DFT results

Formula & Symmetry & Case & Method & Result \\
\hline
ferroelectric LiNbO3 & R3c & +0.5% biaxial strain in the (11-20) plane & r2SCAN & energy relative to the unstrained cell 0.411 meV/atom; mean in-plane stress, positive in tension 1.243 GPa \\
wurtzite CdS & P63mc & +1% uniaxial strain along [1-100] & Stillinger-Weber (force field) & energy relative to the unstrained cell 0.807 meV/atom; uniaxial stress, positive in tension 1.039 GPa \\
Fr2CuAgTiS4 & C222 & +2% uniaxial strain along [010] & PBEsol & energy relative to the unstrained cell 1.337 meV/atom; uniaxial stress, positive in tension 0.833 GPa \\
GaAl2As3 & I-4m2, tetragonal & under uniaxial strain of -2% in the [001] direction & r2SCAN & energy relative to the unstrained cell 2.336 meV/atom; uniaxial stress, positive in tension -1.581 GPa \\
TaNb4Mo & Cmmm, orthorhombic & under uniaxial strain of +1% in the [100] direction & PET-OMAD-S (machine-learned potential) & energy relative to the unstrained cell 0.708 meV/atom; uniaxial stress, positive in tension 1.326 GPa \\
AuAlS2 & C2/c, monoclinic & under biaxial strain of +1.5% in the (001) plane, other dimensions fixed & r2SCAN & energy relative to the unstrained cell 6.037 meV/atom; mean in-plane stress, positive in tension 3.261 GPa \\
alpha-titanium & P6_3/mmc, hexagonal & under uniaxial strain of +1% in the [0001] direction & PET-MAD-S 1.6 (machine-learned potential) & energy relative to the unstrained cell 0.867 meV/atom; uniaxial stress, positive in tension 1.558 GPa \\
ordered Zn2AsI0.5Br0.5 & I-4, tetragonal & +1.6% (100) biaxial strain & MACE-MPA-0 (machine-learned potential) & energy relative to the unstrained cell 1.380 meV/atom; mean in-plane stress, positive in tension 0.483 GPa \\
alpha-platinic oxide & P6_3mc, hexagonal & under biaxial strain of +2% in the (0001) plane, other dimensions fixed & PET-OMat-S+D3(BJ) (machine-learned potential) & energy relative to the unstrained cell 12.81 meV/atom; mean in-plane stress, positive in tension 8.231 GPa \\
Cs2Rb2BeAsP & R3m, rhombohedral & under biaxial strain of +2.25% in the (0001) plane, other dimensions fixed & PET-OMat-S (machine-learned potential) & energy relative to the unstrained cell 3.904 meV/atom; mean in-plane stress, positive in tension 0.644 GPa \\
chalcopyrite CuAlS2 & I-42d & +3% biaxial strain in the (110) plane, other dimensions held & PBEsol & energy relative to the unstrained cell 20.12 meV/atom; mean in-plane stress, positive in tension 5.580 GPa \\
wurtzite zinc monoxide & P6_3mc, hexagonal & shear strain of +1.5% between the [1-100] and [11-20] directions & r2SCAN & energy relative to the unstrained cell 0.336 meV/atom; shear stress 0.609 GPa \\
Al4CO4 (aluminium tetraoxycarbide) & Cmc2_1, orthorhombic & +0.5% (001) biaxial strain & PET-OMAD-S+D3(BJ) (machine-learned potential) & energy relative to the unstrained cell 0.442 meV/atom; mean in-plane stress, positive in tension 1.141 GPa \\
CuNbO3 & C2/m, monoclinic & +1% (001) biaxial strain & PBEsol & energy relative to the unstrained cell 0.751 meV/atom; mean in-plane stress, positive in tension 0.877 GPa \\
Mg3Zn4O7 & R3m, rhombohedral & +2% (0001) biaxial strain & MACE-MPA-0 (machine-learned potential) & energy relative to the unstrained cell 7.166 meV/atom; mean in-plane stress, positive in tension 4.529 GPa \\
rocksalt strontium monoxide & Fm-3m, cubic & under uniaxial strain of -1.6% in the [111] direction & PET-MAD-S 1.6 (machine-learned potential) & energy relative to the unstrained cell 1.878 meV/atom; uniaxial stress, positive in tension -2.140 GPa \\